Mo-Cr compound MoCr$_{2}$ (Fd$\bar{3}$m, no. 227), W$_{\mathrm{Cr}}$ defect, 1 in 16 | DFT (r2SCAN) | D(E) averaged from about 0.4 eV below to about 0.4 eV above E$_{F}$: 1.196 states/eV per atom
double perovskite strontium aluminum niobate, Mo$_{\mathrm{Al}}$ defect, 1 in 4 | hybrid DFT (HSE06) | theoretical widest band gap in the vicinity of the Fermi level: 2.121 eV | theoretical electronic gap between occupied and empty levels: 1.382 eV | total spin moment m$_{s}$ of the cell: 3 Bohr magnetons | largest single-site spin moment (m$_{max}$): 1.632 Bohr magnetons
yttrium bismuth selenide (Y$_{5}$Bi$_{4}$Se) (I4/m, no. 87), V$_{\mathrm{Y}}$ (q = 0) defect (next to 5 Bi and 1 Se), 30-atom cell, from the pure elements | DFT (r2SCAN) | energy of formation: 2.75 eV
strontium gold copper germanide (SrAuCuGe$_{2}$) (I$\bar{4}$m2, no. 119) | r2SCAN+SOC | D(E) averaged from about 0.4 eV below to about 0.4 eV above E$_{F}$: 0.315 states/eV per atom
FeSO4 (Pmn21), (100) surface, 11.9 Å film | PBEsol+DMFT (remark: not the ground state) | largest local d moment surviving at long times in the paramagnet: 3.886 Bohr magnetons | maximum equal-time d-shell moment: 3.901 Bohr magnetons
Mg-Zr-Rh-In compound MgZrRhIn (F$\bar{4}$3m, no. 216), V$_{\mathrm{Zr}}$ (q = 0) defect, 32-atom cell | hybrid DFT (HSE06) | theoretical widest band gap in the vicinity of the Fermi level: 0.362 eV | theoretical electronic gap between occupied and empty levels: 0.000 eV
NaICl2 (R-3m), neutral Cl vacancy, 28-atom cell, from the pure elements | r2SCAN+D3(BJ) (remark: doubtful: it includes the strain energy of another functional's geometry) | energy of formation: 1.77 eV
zirconium titanium niobium nitride (Zr$_{3}$Ti$_{2}$NbN$_{6}$) (P3m1, no. 156) | DFT-PBEsol | D(E) averaged from about 0.4 eV below to about 0.4 eV above E$_{F}$: 0.382 states/eV per atom
Ba8Rh3Ag (R-3m) | HSE12 | D(E) averaged from about 0.4 eV below to about 0.4 eV above E$_{F}$: 0.509 states/eV per atom
Pt-Au compound Pt$_{4}$Au$_{5}$ (I4/mmm, no. 139), (110) surface plane, 18.1 Å film | hybrid DFT (HSE06) (remark: doubtful: it includes the strain energy of another functional's geometry) | surface energy per unit area: 1.69 J/m²
Hf-In compound Hf$_{5}$In$_{3}$ (P4/mmm, no. 123), (110) surface plane, 8.7 Å film | DFT (r2SCAN) | theoretical band gap: 0.00 eV
lead(II,IV) oxide (Pbam, no. 55), Br$_{\mathrm{Pb}}$ defect (site 2 of 2), 1 in 12 | hybrid DFT (HSE06) | substitutional energy: 3.83 eV
calcium copper arsenide (CaCuAs) (I4$_{1}$md, no. 109), As$_{\mathrm{Cu}}$ (q = 0) defect, 30-atom cell, from the pure elements | DFT-PBEsol | energy of formation: 0.39 eV
Sr-Ag compound Sr$_{8}$Ag (I4/mmm, no. 139) | DFT-PBEsol (remark: without LO-TO splitting) | highest phonon wavenumber at q = 0 (without LO–TO splitting): 111 cm-1
lithium osmium chloride (Li$_{2}$OsCl$_{6}$) (R$\bar{3}$, no. 148), Zn$_{\mathrm{Li}}$ defect, 1 in 8 | rVV10 | D(E) averaged from about 0.4 eV below to about 0.4 eV above E$_{F}$: 0.435 states/eV per atom | degree of spin polarisation around E$_{F}$: -86.25 % | total spin moment m$_{s}$ of the cell: 7 Bohr magnetons | largest single-site spin moment (m$_{max}$): 1.200 Bohr magnetons
CrNi4 (I4/m), (001) surface, 6.9 Å film | DFT (r2SCAN) | D(E) averaged from about 0.2 eV below to about 0.2 eV above E$_{F}$: 1.392 states/eV per atom | degree of spin polarisation around E$_{F}$: -18.54 % | largest single-site spin moment (m$_{max}$): 3.681 Bohr magnetons
ordered In$_{2}$Al$_{0.5}$Ga$_{0.5}$PBi$_{2}$ (C222, no. 21) | SevenNet-l3i5 (machine-learned potential) | G$_{H}$: 13.49 GPa | Hill Young's modulus E$_{H}$: 36.55 GPa | maximum zone-centre vibrational frequency of the computational cell: 299.4 cm-1 | mixing energy relative to In$_{2}$GaPBi$_{2}$ and In$_{2}$AlPBi$_{2}$ in the I$\bar{4}$m2 structure: 0.920 meV atom⁻¹ | Poisson's ratio ν$_{H}$ in the Hill approximation: 0.355 | longitudinal sound velocity v$_{l}$ (polycrystalline): 3.152 km s⁻¹
ZnIrBa₂O₆ (Fm3̄m, cubic), F incorporated on the O sublattice, 1/18 substitution | DFT-PBEsol (remark: not the ground state; doubtful: the moment doesn't fit the electron count, so bands are partly filled on this k-mesh) | D(E) averaged from about 0.4 eV below to about 0.4 eV above E$_{F}$: 0.379 states/eV per atom | degree of spin polarisation around E$_{F}$: -19.12 % | total spin moment m$_{s}$ of the cell: 7.89 Bohr magnetons | largest single-site spin moment (m$_{max}$): 1.133 Bohr magnetons
Mg-Hf-Ag compound Mg$_{5}$HfAg$_{4}$ (P4/mmm, no. 123), (110) surface plane, 8.9 Å film | DFT-PBEsol | D(E) averaged from about 0.2 eV below to about 0.2 eV above E$_{F}$: 0.554 states/eV per atom
hafnium iridium germanide (HfIrGe) (P6$_{3}$mc, no. 186), (11$\bar{2}$0) surface plane, 10.6 Å film | optB88-vdW (remark: doubtful: the cells may differ in a second way, such as a distortion that only some of them made, so their differences needn't come from the stated change) | vacuum work function: 4.31 eV
W-Mo-Rh-Pt compound W$_{3}$Mo$_{3}$RhPt (P$\bar{4}$m2, no. 115) | rMS-RPBEl | D(E) averaged from about 0.4 eV below to about 0.4 eV above E$_{F}$: 0.904 states/eV per atom
Sr-Mg-Pt-In compound SrMg$_{2}$PtIn (I4mm, no. 107), (100) surface plane, 10.9 Å film | hybrid DFT (HSE06) | D(E) averaged from about 0.2 eV below to about 0.2 eV above E$_{F}$: 0.473 states/eV per atom
Zn$_{2}$CdIn$_{3}$P$_{3}$Se$_{3}$ (Cm, no. 8) | DFT (LDA) (remark: doubtful: it includes the strain energy of another functional's geometry) | mixing energy relative to CdInPSe and ZnInPSe in the R3m structure: -2.52 meV atom⁻¹
SnGeO$_{3}$ (P2$_{1}$/c, no. 14), Sb$_{\mathrm{Ge}}$ defect, 1 in 8 | HLE16 (remark: doubtful) | total spin moment m$_{s}$ of the cell: 0.996 Bohr magnetons
barium nickel palladium phosphide (BaNiPdP$_{4}$) (I$\bar{4}$m2, no. 119) | hybrid DFT (HSE06) | mixing energy relative to BaPd$_{2}$P$_{4}$ and BaNi$_{2}$P$_{4}$ in the I4/mmm structure: 19.17 meV atom⁻¹
Nb-Mo-Pt compound NbMo$_{5}$Pt$_{2}$ (P$\bar{4}$m2, no. 115), V$_{\mathrm{Pt}}$ (q = 0) defect, 32-atom cell, from the pure elements | MACE-MPA-0 (machine-learned potential) | energy of formation: 3.54 eV
La2TiMn3B4 (C222) | DFT-PBEsol | ΔE$_{f}$: -0.24 eV per atom
MgCu$_{3}$S$_{2}$Te$_{2}$ (C2, no. 5) | TM | D(E) averaged from about 0.4 eV below to about 0.4 eV above E$_{F}$: 0.515 states/eV per atom
lanthanum chromium fluoride (LaCrF$_{6}$) (Fm$\bar{3}$m, no. 225) | hybrid DFT (HSE06) | hole conductivity effective mass (directional harmonic mean): 7.641 mₑ | largest single-site spin moment (m$_{max}$): 2.582 Bohr magnetons
copper gallium germanide (Cu$_{3}$Ga$_{8}$Ge$_{4}$) (C2, no. 5) | DFT (r2SCAN) | cell volume per atom: 16.9 Å3/atom
Sc4AsSb3 (Cmmm), Ge substituting for As, 1 in 4 | SOGGA (remark: doubtful: it includes the strain energy of another functional's geometry) | substitutional energy: 1.37 eV
MgO2 (Pa-3), Pt substituting for Mg, 6.25% Pt | PBEsol+SOC (remark: doubtful: the cell's symmetry or starting geometry may have kept it from a lower structure) | total spin moment m$_{s}$ of the cell: 1.947 Bohr magnetons | largest single-site spin moment (m$_{max}$): 1.165 Bohr magnetons | largest magnitude of the atomic orbital moment μ$_{L}$: 0.359 Bohr magnetons